First-principles data

## Na₂BiTiNb₃O₄F₁₆ [P1]
r2SCANh results
net magnetic moment: 0.0 μB per atom